{"formula": "a-InGaZnO4", "case": "O atom (neighbours Ga at 1.91 Å (which has 4 O), In at 2.08 Å (5 O), Zn at 2.19 Å (4 O), In at 2.38 Å (3 O); 2.98 Å from the defect) at an O vacancy holding one H (charge -1; as H on metal; the missing O was bonded to 3 In and 1 Zn; nearest metals In at 2.1 Å, Zn at 2.3 Å, In at 2.5 Å, In at 2.8 Å and Ga at 3.0 Å)", "xc": "LAK on r²SCAN geometries", "remark": "such values missed their lab check; a learned potential made the glass; it may ionize in a larger cell; metals trap two of the electrons, and in HSE06 such forms are almost never as stable as charge +1; includes a lasting rearrangement of the glass", "¹⁷O quadrupolar coupling constant C_Q [MHz]": 3.23, "electric-field-gradient (EFG) asymmetry η": 0.60}